First-principles data

Zr–O bond cleavage by F⁻ in the zirconium silicate cluster model Zr(OH)3-OSi(OH)3 in aqueous solution, 3 additional explicit water molecules, 1 M etchant, pathway in which the metal first binds the incoming group | PBE0-D3(BJ)/SMD//B3LYP-D4 (remark: this method missed its lab check; the metal has fewer neighbors than in many solids, so may react far more easily than its film; the metal may hold too few waters; ωB97M-V's barriers on metals are below measured ones; forms with a further bridge, which can be much lower, were left out) | Gibbs energy of activation at 25 °C taken as the largest increase from the reactants or any preceding minimum 42.5 kJ mol⁻¹ | log10(k_Eyring/s⁻¹) per bond at 25 °C with 1 mol/L etchant 5.3
aqueous reaction of water with the SiO2 model cluster Si(OH)3-OSiH3 that breaks the Si–O bond, 1 further explicit water, in pure water, associative path | ωB97M-V/SMD//B3LYP-D4 (remark: this method missed its lab check) | Gibbs energy of activation at 25 °C taken as the largest increase from the reactants or any preceding minimum 112.5 kJ mol⁻¹ | log10(k_Eyring/s⁻¹) per bond at 25 °C in pure water -6.9
the aqueous cleavage of the Al-O bond of Al(OH)F(H2O)-OAl(OH)2(H2O) (a cluster model of Al2O3) by H2O2 (keeping its O-O bond), 3 further explicit waters, etchant at 1 mol/L, a path on which the metal first binds the new group | ωB97M-V/C-PCM//B3LYP-D4 (remark: this method missed its lab check; the metal has fewer neighbors than in many solids, so may react far more easily than its film; the metal may hold too few waters; ωB97M-V's barriers on metals are below measured ones; forms with a further bridge, which can be much lower, were left out) | Gibbs energy of activation at 25 °C taken as the largest increase from the reactants or any preceding minimum 58.8 kJ mol⁻¹ | log10(k_Eyring/s⁻¹) per bond at 25 °C with 1 mol/L etchant 2.5
aqueous cleavage of the Ga-O bond of Ga(OH)2(H2O)-OSn(OH)3 (a cluster model of an oxide of In, Ga, Zn or Sn, such as IGZO or ITO) by F⁻, 3 additional explicit water molecules, 1 M etchant, pathway in which the metal first binds the incoming group | LC-ωPBE-D3(BJ)/SMD//B3LYP-D4 (remark: this method missed its lab check; the metal has fewer neighbors than in many solids, so may react far more easily than its film; the metal may hold too few waters; ωB97M-V's barriers on metals are below measured ones; forms with a further bridge, which can be much lower, were left out) | Gibbs energy of activation at 25 °C taken as the largest increase from the reactants or any preceding minimum 19.8 kJ mol⁻¹ | log10(k_Eyring/s⁻¹) per bond at 25 °C with 1 mol/L etchant 9.3
Si-N bond-breaking reaction in wet etching of silicon nitride by aqueous H3PO4 plus H3O⁺ (cluster model Si(NH2)2F-NHSiH3), reactants plus 3 explicit H2O, preformed etchant complex conc. 1 M, associative mechanism | ωB97M-V/C-PCM//B3LYP-D4 (remark: this method missed its lab check; probably overstates the barrier, as another protonated group would leave first; ωB97M-V's Si-N barriers are far below those from measured etch rates) | Gibbs energy of activation at 25 °C taken as the largest increase from the reactants or any preceding minimum 50.2 kJ mol⁻¹ | log10(k_Eyring/s⁻¹) per bond at 25 °C with 1 mol/L pre-associated etchant 4.0
aqueous-phase B–O hydrolysis of the borosilicate glass model B(OH)2–OSi(OH)3 with H3O⁺ as the acid, 3 extra explicit H2O, [etchant] = 1 M, associative pathway | ωB97M-V/SMD//B3LYP-D4 (remark: this method missed its lab check; probably too high, as the hydronium must stay beside the bond) | Gibbs energy of activation at 25 °C taken as the largest increase from the reactants or any preceding minimum 75.5 kJ mol⁻¹ | log10(k_Eyring/s⁻¹) per bond at 25 °C with 1 mol/L etchant -0.4 | dilute-limit log k at 25 °C (k = second-order Eyring rate constant per bond in M⁻¹ s⁻¹) -0.4
H3PO4-induced splitting of Si(CH3)(NH2)2-NHSiH3 (SiCN model cluster) at its Si–N bond under aqueous conditions, 3 extra explicit H2O, [etchant] = 1 M, associative alternative to the lowest pathway found | ωB97M-V/SMD//B3LYP-D4 (remark: this method missed its lab check; ωB97M-V's Si-N barriers are far below those from measured etch rates) | Gibbs energy of activation at 25 °C taken as the largest increase from the reactants or any preceding minimum 64.7 kJ mol⁻¹
H3O⁺-mediated Si–C bond hydrolysis in SiF3–CH3 (low-k SiCOH cluster model) in aqueous solution, 3 extra explicit H2O, [etchant] = 1 M, associative pathway | LC-ωPBE-D3(BJ)/SMD//B3LYP-D4 (remark: this method missed its lab check; probably too high, as the hydronium must stay beside the bond) | Gibbs energy of activation at 25 °C taken as the largest increase from the reactants or any preceding minimum 182.0 kJ mol⁻¹ | log10(k_Eyring/s⁻¹) per bond at 25 °C with 1 mol/L etchant -19.1
the aqueous oxidation of the Si-H bond of Si(OH)-H on an edge of a ten-atom cage cut from silicon and capped with H, as on a (100) face (a cluster model of silicon) by HO2⁻, 3 further explicit waters, etchant at 1 mol/L, multistep oxidation | PBE0-D3(BJ)/SMD//B3LYP-D4 (remark: this method missed its lab check) | Gibbs energy of activation at 25 °C taken as the largest increase from the reactants or any preceding minimum 51.6 kJ mol⁻¹ | log10(k_Eyring/s⁻¹) per bond at 25 °C with 1 mol/L etchant 3.8
the aqueous cleavage of the B-O bond of B(OH)2-OSi(OH)3 (a cluster model of borosilicate glass) by H2F3⁻, 3 further explicit waters, etchant at 1 mol/L, associative path | LC-ωPBE-D3(BJ)/SMD//B3LYP-D4 (remark: this method missed its lab check) | Gibbs energy of activation at 25 °C taken as the largest increase from the reactants or any preceding minimum 42.7 kJ mol⁻¹ | log10(k_Eyring/s⁻¹) per bond at 25 °C with 1 mol/L etchant 5.3
the aqueous cleavage of the Si-O bond of SiF-O at a corner of the cage Si4O6, whose other corners bear H (a cluster model of SiO2) by HF, 3 further explicit waters, etchant at 1 mol/L, an alternative to the lowest path found, associative path | r2SCAN-D4/SMD//B3LYP-D4 (remark: this method missed its lab check; rough, as a constrained structure stands in for a saddle) | Gibbs energy of activation at 25 °C taken as the largest increase from the reactants or any preceding minimum 40.1 kJ mol⁻¹
Ge–Si bond cleavage in GeH(SiH3)2-SiH3 (a cluster model of SiGe) by F⁻ in aqueous solution, direct mechanism with no adduct intermediate, 3 additional explicit waters, etchant concentration 1 mol/L | PBE0-D3(BJ)/SMD//B3LYP-D4 (remark: this method missed its lab check; ωB97M-V's barriers for Ge and SiGe are far above those from measured etch rates) | Gibbs energy of activation at 25 °C taken as the largest increase from the reactants or any preceding minimum 181.0 kJ mol⁻¹ | log10(k_Eyring/s⁻¹) per bond at 25 °C with 1 mol/L etchant -18.9
the aqueous cleavage of the Si-O bond of Si(CH3)3-OSiH3 (a cluster model of a low-k organosilicate) by HF2⁻ with NH4⁺, 3 further explicit waters, etchant at 1 mol/L, its parts already together, direct path with no adduct | r2SCAN-D4/SMD//B3LYP-D4 (remark: this method missed its lab check) | Gibbs energy of activation at 25 °C taken as the largest increase from the reactants or any preceding minimum 77.1 kJ mol⁻¹ | log10(k_Eyring/s⁻¹) per bond at 25 °C with 1 mol/L pre-associated etchant -0.7
GeCl(OH)2–OGeH3 + H3O⁺(aq) (Ge–O acid hydrolysis, GeO2 cluster model), 3 extra explicit H2O, [etchant] = 1 M, associative pathway | PBE0-D3(BJ)/SMD//B3LYP-D4 (remark: this method missed its lab check) | Gibbs energy of activation at 25 °C taken as the largest increase from the reactants or any preceding minimum 51.7 kJ mol⁻¹ | log10(k_Eyring/s⁻¹) per bond at 25 °C with 1 mol/L etchant 3.7
Ge–Si bond cleavage in Ge(SiH3)(OH)2-SiH3 (a cluster model of SiGe) by F⁻ in aqueous solution, 2 extra explicit H2O, [etchant] = 1 M, associative pathway | LC-ωPBE-D3(BJ)/SMD//B3LYP-D4 (remark: this method missed its lab check; ωB97M-V's barriers for Ge and SiGe are far above those from measured etch rates) | Gibbs energy of activation at 25 °C taken as the largest increase from the reactants or any preceding minimum 126.0 kJ mol⁻¹ | log10(k_Eyring/s⁻¹) per bond at 25 °C with 1 mol/L etchant -9.3
aqueous cleavage of the Si-O bond of Si(CH3)3-OSiH3 (a cluster model of a low-k organosilicate) by water (helped by NH4⁺), direct mechanism with no adduct intermediate, 3 additional explicit waters, etchant concentration 1 mol/L | PBE0-D3(BJ)/SMD//B3LYP-D4 (remark: this method missed its lab check) | Gibbs energy of activation at 25 °C taken as the largest increase from the reactants or any preceding minimum 120.1 kJ mol⁻¹ | log10(k_Eyring/s⁻¹) per bond at 25 °C with 1 mol/L etchant -8.2